First-principles data

According to DFT-r2SCAN, alpha-MnS [Fm-3m] (remark: not the ground state) has a magnetization M of 2.49 μB/atom.
At the PBE0@PBE level, monoclinic LiOH (lithium hydroxide) [P2₁/m, no. 11] shows a calculated minimum direct energy gap of 7.327 eV.
According to DFT-r2SCAN, rhombohedral Mn₂Te₃ [R3̄c, no. 167] has an average DOS within approximately ±0.2 eV of the Fermi level of 0.576 states/eV per atom and a maximum site-projected spin moment of 3.509 Bohr magnetons.
According to SevenNet-0 (machine-learned potential), L10 CoNi (pressurized to 5 GPa) has a V/N of 10.5 Å³ per atom.
According to DFT-PBEsol, a two-dimensional (2D) nanosheet of GaSe (gallium(II) selenide) (lattice parameters set to GaTe values) has a mean nearest-neighbour distance of 2.486 Å, a vertical distance between the top and bottom atoms of 5.009 Å and an avg. NN distance at the Se site (3 neighbors) of 2.539 Å.
According to PBE+D3(BJ), kochkarite (Bi₄PbTe₇) [P3̄m1, no. 164] ((0001) plane strained biaxially by +1.5%, remaining dimensions unchanged) (remark: doubtful: the gap is so narrow that the bands may be inverted) has a harmonic mean of the directional hole effective masses of 0.086 m_e.
According to DFT-PBEsol, KNaFeF4 [I4mm] has a V/N of 14.7 Å³ per atom.
Experimentally, unstrained SiO2 (amorphous, fused silica) has a band gap of 8.7 eV. At the DFT-r2SCAN level, orthorhombic SiO₂ (silicon dioxide) [C222₁, no. 20] ((001) plane strained biaxially by +2%, remaining dimensions unchanged) shows a calculated band gap Eg of 6.23 eV.
According to GLLB-SC, a sheet of Mo2SeS3 (+2.4% uniaxial strain along a shortest lattice vector) has a calculated minimum direct energy gap of 2.226 eV.
At the r2SCAN+rVV10 level, rhombohedral GeS₄Sb₂ [R3m, no. 160] (-0.5% uniaxial deformation along [0001]) shows a calculated minimum direct energy gap of 0.231 eV.
According to revPBE, trigonal As₂Be₂Mg [P3̄m1, no. 164] has a calculated minimum direct energy gap of 2.312 eV.
According to DFT-PBE, WMn3Zn4 [P4/mmm] (remark: doubtful: it includes the strain energy of another functional's geometry) has a formation energy of 0.15 eV/atom.
According to GFN1-xTB (tight binding), hexagonal GeSi [P6₃/mmc, no. 194] has an average DOS within approximately ±0.2 eV of the Fermi level of 0.494 states/eV per atom, a mean Fermi velocity ⟨vF⟩ of 6.309 10⁵ m/s and a relative energy E_rel (reference: P63mc structure) of 363.7 meV/atom.
At the PBE+D3(BJ) level, monoclinic HfS₂SeTeZr [Pm, no. 6] (biaxial ε∥ = -3.6%, (001) plane) shows a lattice parameter a of 6.177 Å, a length of lattice vector b of 3.580 Å, a c of 12.63 Å, a crystal density of 6.429 g/cm³, a mean nearest-neighbour distance of 2.591 Å and a shortest bond length from S to its first coordination sphere of 2.490 Å.
At the B3LYP level, trigonal AlAs₆In₅ [P3m1, no. 156] shows a calculated band gap Eg of 0.70 eV.
At the DFT-PBE level, rhombohedral PbS₂Sn [R3̄m, no. 166] (remark: without LO-TO splitting) shows a highest Γ-point phonon frequency of 221 1/cm.
At the DFT-PBE level, cubic Ge₃V [Pm3̄n, no. 223] shows an average DOS within approximately ±0.2 eV of the Fermi level of 0.566 states/eV per atom, a spin polarisation near the Fermi level of -34.66 % and a maximum site-projected spin moment of 1.453 Bohr magnetons.
According to DFT (LDA), TaMnRuAl [F-43m] (-0.5% biaxial strain in the (001) plane) has an average DOS within approximately ±0.2 eV of the Fermi level of 0.886 states/eV per atom, a mean Fermi velocity ⟨vF⟩ of 2.429 10⁵ m/s, a spin polarisation near the Fermi level of -52.76 %, a maximum site-projected spin moment of 0.691 Bohr magnetons, an E_strain of 0.917 meV/atom and an average in-plane normal stress (+ tensile, − compressive) of -1.978 GPa.
According to r2SCAN+D3(BJ), NiAs-type CuSn [P6₃/mmc, no. 194] (pressurized to 9 GPa) has an average DOS within approximately ±0.2 eV of the Fermi level of 0.284 states/eV per atom and a mean Fermi velocity ⟨vF⟩ of 12.13 10⁵ m/s.
According to DFT-PBEsol, GaAlN2 [P3m1] (-1.5% uniaxial strain along [1-100]) has a V/N of 10.8 Å³ per atom.
At the RPBE level, 1T-SSeSn (remark: doubtful: it includes the strain energy of another functional's geometry) shows a formation energy of -0.22 eV/atom.
At the DFT-PBE level, MgZnO2 [P-4m2] (-0.8% biaxial strain in the (110) plane) shows a lattice parameter a of 3.283 Å, a c of 4.527 Å, a crystal density of 4.143 g/cm³, a mean nearest-neighbour distance of 1.989 Å, a shortest bond length from Zn to its first coordination sphere of 2.004 Å and a distance from zinc to the furthest atom in its first coordination sphere of 2.004 Å.
According to PET-MAD-S 1.6 (machine-learned potential), rhombohedral MgPbS₂ [R3m, no. 160] has a formation energy of -1.03 eV/atom.
At the MACE-MPA-0 (machine-learned potential) level, rhombohedral IrRuSi₄ [R3̄m, no. 166] shows a V/N of 15.5 Å³ per atom.